Computed values

Task: estimate the HSE06 hybrid DFT result for monoclinic Cu2In2STe3 [C2, No. 5].
Answer: formation energy -0.5 eV/atom

Task: estimate the r2SCAN+rVV10 result for tetragonal Cu2MgSnTe4 [I-4, No. 82].
Answer: formation energy -0.4 eV/atom

Q: What does HSE06 hybrid DFT give for tetragonal F2Sr2Te [I4/mmm, No. 139]?
A: The formation energy is -3.2 eV/atom.

Task: estimate the r2SCAN meta-GGA result for ScCuSi [Pnma].
Answer: formation energy -0.7 eV/atom

Task: estimate the r2SCAN+rVV10 result for Sr2MgGe2O7 [P-421m].
Answer: formation energy -2.7 eV/atom

Task: estimate the r2SCAN meta-GGA result for tetragonal Be2GeSb4Sn [I-4, No. 82].
Answer: formation energy 0.0 eV/atom

Task: estimate the r2SCAN meta-GGA result for cubic Li2O [Fm-3m, No. 225].
Answer: formation energy -2.0 eV/atom
Measurements on it find a formation enthalpy of -142.6 kcal/mol (anti-fluorite, 298 K).

Task: estimate the r2SCAN+rVV10 result for α-Si3N4 [P31c].
Answer: formation energy -1.3 eV/atom
In experiments on it, the formation enthalpy is -828.9 kJ/mol (α).

Q: What does r2SCAN meta-GGA give for orthorhombic SSc2 [Pnma, No. 62]?
A: The formation energy is -1.3 eV/atom.

Task: estimate the DFT (PBEsol) result for orthorhombic C2MoY [Pnma, No. 62].
Answer: formation energy -0.3 eV/atom

Task: estimate the r2SCAN meta-GGA result for tetragonal CuGaZr4 [P4/mcc, No. 124].
Answer: formation energy -0.3 eV/atom

Q: What does r2SCAN meta-GGA give for monoclinic Ag2In3Sr [C2/m, No. 12]?
A: The formation energy is -0.3 eV/atom.

Q: What does r2SCAN+rVV10 give for orthorhombic AgPS [Pnma, No. 62]?
A: The formation energy is -0.1 eV/atom.

Task: estimate the r2SCAN meta-GGA result for cubic CTi2.
Answer: formation energy -0.8 eV/atom

Task: estimate the r2SCAN meta-GGA result for orthorhombic Hf2InNb [Cmcm, No. 63].
Answer: formation energy -0.2 eV/atom

Q: What does r2SCAN meta-GGA give for SrMgAg2 [Pnma]?
A: The formation energy is -0.2 eV/atom.